According to DFT (r2SCAN), VMnGa [I4mm] has a shear modulus of 77.1 GPa, a Young's modulus of 186 GPa, a Poisson ratio of 0.20, a density of 6.87 g/cm³, a hydrostatic bulk modulus of 104 GPa and a universal anisotropy index of 0.87. According to DFT (r2SCAN), LaRh(BO₃)₂ [R3̄] has an energy above hull of 43 meV/atom, a cohesive energy of 6.39 eV/atom and a density of 5.27 g/cm³. According to r2SCAN shifted to the HSE06 gap, TaSbO₄ [P1̄] has an onset of direct absorption at 1 per μm of 3.87 eV, a theoretical onset above band gap of 0.09 eV, an onset of direct absorption at 10 per μm of 4.21 eV, a direct absorption at 589 nm of 0.00 per μm and an efficiency of an ideal solar cell 0.5 μm thick by direct absorption of 0.1 %. At the DFT (r2SCAN) level, Ba8InSn2 [C2/m] shows a net moment of 0.00 μB/atom. According to r2SCAN+rVV10, Cs3RbNa2Bi2 [P3m1] has a hole mass (in the ab plane) of 2.8 m_e and a hole mass (along c) of 2.5 m_e. At the DFT (r2SCAN) level, Nb5Pd4Pt [P4/mmm] shows a reflectance (450 nm) of 50 %, a reflectance (550 nm) of 64 %, a reflectance (633 nm) of 68 % and a reflectance (650 nm) of 69 %. According to r2SCAN+rVV10, SrRhPdBi2 [P21/m] has a plasma frequency of 3.97 eV, a rms Fermi velocity of 5.44 ×10⁵ m/s, a resistivity times mean free path of 18.3 ×10⁻¹⁶ Ω m², a lowest plasma frequency of 1.64 eV, a highest plasma frequency of 4.87 eV and a resistivity times mean free path along best axis of 11.7 ×10⁻¹⁶ Ω m². According to DFT (r2SCAN), Li₄WO₅ [P1̄] has a mean electron mass of 3.40 m_e. According to DFT (r2SCAN), LaIrPdP₂ [P4/nmm] has an electrons per atom (filled shells, Pd 4d) of 9.2, a band centre from the Fermi level (filled shells, Pd 4d) of -3.27 eV, an electrons per atom (filled shells, P 3p) of 3.6 and a band centre from the Fermi level (filled shells, P 3p) of -4.36 eV. At the DFT (r2SCAN) level, LaIrSi₃ [I4mm] shows an energy of formation of -0.89 eV/atom. According to DFT (r2SCAN), CuAuBe4 [F-43m] has an electrons per atom (filled shells, Cu 3d) of 9.7, a band centre from the Fermi level (filled shells, Cu 3d) of -3.48 eV, an electrons per atom (filled shells, Au 5d) of 9.4 and a band centre from the Fermi level (filled shells, Au 5d) of -6.23 eV. According to r2SCAN+rVV10, Na₃Bi₂NpTe₆ [C2/m] has an energy of formation of -0.87 eV/atom.